{"formula": "Na₃Ca₂NbO₆", "sg": "Fddd", "xc": "r²SCAN+SOC", "VB spin splitting [meV]": 0.00, "valence-band spin-splitting coefficient α [eV Å]": 0.00, "conduction-band spin splitting Δ_c [meV]": 0.00, "spin-splitting parameter α of the conduction band [eV Å]": 0.00}